DFT results

formula & symmetry & system & functional & result \\
\hline
Ti3Pd2Al2 & R-3m & - & SOGGA & electronic DOS in a window of about ±0.4 eV centered on the Fermi energy 0.926 states/eV per atom; spin polarisation in the vicinity of the Fermi level 9.46 %; maximum atom-resolved spin moment 0.868 μB \\
ZrIrSb & P-42m & - & HSE12s+SOC & electronic DOS in a window of about ±0.4 eV centered on the Fermi energy 0.137 states/eV per atom \\
CaMgLaPt2 & F222, #22 & - & vdW-DF-C09 & electronic DOS in a window of about ±0.4 eV centered on the Fermi energy 0.548 states/eV per atom \\
IrRhZnSi & F-43m, #216 & neutral Zn on the Si site (ZnSi), 64 atoms per supercell & AM05 & electronic DOS in a window of about ±0.4 eV centered on the Fermi energy 0.406 states/eV per atom \\
Fe2Ni5 & C2/c & - & LDA & electronic DOS in a window of about ±0.4 eV centered on the Fermi energy 1.099 states/eV per atom; spin polarisation in the vicinity of the Fermi level -56.08 %; maximum atom-resolved spin moment 2.673 μB \\
LaRhSn5 & P4/mmm, #123 & - & HSE06 & electronic DOS in a window of about ±0.4 eV centered on the Fermi energy 0.400 states/eV per atom \\
RuRh7 & Fm-3m, #225 & neutral Ru vacancy (VRu), 32 atoms per supercell & HSE06 & electronic DOS in a window of about ±0.4 eV centered on the Fermi energy 0.848 states/eV per atom \\
Lu2Cu2O5 & C2/m, #12 & - & PBEsol & electronic DOS in a window of about ±0.4 eV centered on the Fermi energy 0.242 states/eV per atom \\
Ba5TaN4F2 & Amm2, #38 & neutral Ba vacancy (VBa) (4-fold site), 36 atoms per supercell & HSE06 & electronic DOS in a window of about ±0.4 eV centered on the Fermi energy 0.113 states/eV per atom \\
YScPt4Al2 & P-6m2, #187 & Sn on the Al site (SnAl), site fraction 1/8 & SCAN+rVV10 & electronic DOS in a window of about ±0.4 eV centered on the Fermi energy 0.470 states/eV per atom \\
Ca2PdAu3In2 & P3m1, #156 & - & rMS-RPBEl & electronic DOS in a window of about ±0.4 eV centered on the Fermi energy 0.424 states/eV per atom \\
YZn2Al2 & Fmmm, #69 & - & PBEsol+SOC & electronic DOS in a window of about ±0.4 eV centered on the Fermi energy 0.275 states/eV per atom \\
Ag12GaSn3 & P4/mmm, #123 & neutral Ag on the Sn site (AgSn) (site 1 of 2), 32 atoms per supercell & AM05 & electronic DOS in a window of about ±0.4 eV centered on the Fermi energy 0.310 states/eV per atom \\
YPd6Sb & P4/mmm, #123 & - & LDA (VWN) & electronic DOS in a window of about ±0.4 eV centered on the Fermi energy 0.454 states/eV per atom \\
RhNi3Al4 & P4/mmm, #123 & Pt on the Rh site (PtRh), site fraction 1/4 & PBEsol & electronic DOS in a window of about ±0.4 eV centered on the Fermi energy 0.425 states/eV per atom \\
Ba3Ge2Si2 & Immm, #71 & As on the Si site (AsSi), site fraction 1/10 & optB88-vdW & electronic DOS in a window of about ±0.4 eV centered on the Fermi energy 0.525 states/eV per atom \\